Calculated properties

slab model of the tetragonal ZrO<sub>2</sub> (101) surface (P42/nmc, free-standing, 6 cation layers), Miller indices referred to a 3.6 × 3.6 × 5.2 Å cell, clean surfaces, 2 Ga substituting for Zr and 1 O vacancy per 45 Å² cell, dopants in the central layers by LDA on r²SCAN+rVV10 geometries (remark: not checked against measurements; the doped film is only metastable) => Ga incorporation energy per Ga (β-Ga<sub>2</sub>O<sub>3</sub> in, monoclinic ZrO<sub>2</sub> out) 0.903 eV per Ga, magnitude of the dopant-induced change in the vacuum potential step across the slab 0.05 eV